First-principles data

gaseous SiH(vinyl) (name: hydrido(vinyl)silicon) was studied in ωB97M-V//ωB97X-D3(BJ), where its Si 3p weight in the hole orbital created by vertical ionization equals 54 %, its Si 3s weight in the hole orbital created by vertical ionization equals 25 %, its H 1s weight in the hole orbital created by vertical ionization equals 11 %, its C 2p weight in the hole orbital created by vertical ionization equals 6 % and its RMS radius of the vertically ionized orbital equals 1.6 Å. Within ωB97M-V//ωB97X-D3(BJ), gaseous Si(SiH3)F (name: fluoro(silyl)silicon) is found to have a Si 3p weight in the hole orbital created by vertical ionization of 65 %, a Si 3s weight in the hole orbital created by vertical ionization of 16 %, a H 1s weight in the hole orbital created by vertical ionization of 7 %, a F 2p weight in the hole orbital created by vertical ionization of 6 %, a proportion of the orbital vacated on vertical ionisation lying outside the occupied shells of the free atoms of 6 % and an RMS radius of the vertically ionized orbital of 1.9 Å. Within ωB97M-V//ωB97X-D3(BJ), gaseous Nb(SiH3)F4 (name: tetrafluoro(silyl)niobium) is found to have a Si 3p weight in the hole orbital created by vertical ionization of 41 %, a Nb 4d weight in the hole orbital created by vertical ionization of 29 %, a H 1s weight in the hole orbital created by vertical ionization of 9 %, a F 2p weight in the hole orbital created by vertical ionization of 9 %, a Nb 5s weight in the hole orbital created by vertical ionization of 5 % and a proportion of the orbital vacated on vertical ionisation lying outside the occupied shells of the free atoms of 6 %. Within ωB97M-V//ωB97X-D3(BJ), gaseous SiCl (name: chlorosilylidyne radical) is found to have a Si 3p weight in the hole orbital created by vertical ionization of 86 %, a Cl 3p weight in the hole orbital created by vertical ionization of 10 % and an RMS radius of the vertically ionized orbital of 1.7 Å. Within ωB97M-V//ωB97X-D3(BJ), gaseous SiMe2(SMe) (name: (methanethiolato)dimethylsilicon) is found to have a Si 3p weight in the hole orbital created by vertical ionization of 51 %, a S 3p weight in the hole orbital created by vertical ionization of 18 %, a Si 3s weight in the hole orbital created by vertical ionization of 13 %, a H 1s weight in the hole orbital created by vertical ionization of 7 %, a C 2p weight in the hole orbital created by vertical ionization of 6 % and an RMS radius of the vertically ionized orbital of 1.9 Å. Within ωB97M-V//ωB97X-D3(BJ), gaseous Si(NH2)(NMe2)2 (name: amidobis(dimethylamido)silicon) is found to have a Si 3p weight in the hole orbital created by vertical ionization of 34 %, a N 2p weight in the hole orbital created by vertical ionization of 31 %, a Si 3s weight in the hole orbital created by vertical ionization of 19 %, a H 1s weight in the hole orbital created by vertical ionization of 5 %, a proportion of the orbital vacated on vertical ionisation lying outside the occupied shells of the free atoms of 5 % and an RMS radius of the vertically ionized orbital of 1.9 Å. gaseous Ti(SiH3)(OMe)3 (name: trimethoxo(silyl)titanium) was studied in ωB97M-V//ωB97X-D3(BJ), where its Si 3p weight in the hole orbital created by vertical ionization equals 50 %, its Ti 3d weight in the hole orbital created by vertical ionization equals 26 %, its H 1s weight in the hole orbital created by vertical ionization equals 9 %, its Ti 4s weight in the hole orbital created by vertical ionization equals 7 %, its proportion of the orbital vacated on vertical ionisation lying outside the occupied shells of the free atoms equals 5 % and its RMS radius of the vertically ionized orbital equals 1.6 Å. Within ωB97M-V//ωB97X-D3(BJ), gaseous Si(nPr)Cl2 (name: dichloro(propyl)silicon) is found to have a Si 3p weight in the hole orbital created by vertical ionization of 44 %, a Cl 3p weight in the hole orbital created by vertical ionization of 22 %, a Si 3s weight in the hole orbital created by vertical ionization of 17 %, a C 2p weight in the hole orbital created by vertical ionization of 10 %, a proportion of the orbital vacated on vertical ionisation lying outside the occupied shells of the free atoms of 4 % and an RMS radius of the vertically ionized orbital of 1.9 Å. Within ωB97M-V//ωB97X-D3(BJ), gaseous SiEtF (name: ethylfluorosilicon) is found to have a Si 3p weight in the hole orbital created by vertical ionization of 37 %, a C 2p weight in the hole orbital created by vertical ionization of 23 %, a Si 3s weight in the hole orbital created by vertical ionization of 23 %, a F 2p weight in the hole orbital created by vertical ionization of 6 %, a H 1s weight in the hole orbital created by vertical ionization of 6 % and a proportion of the orbital vacated on vertical ionisation lying outside the occupied shells of the free atoms of 4 %.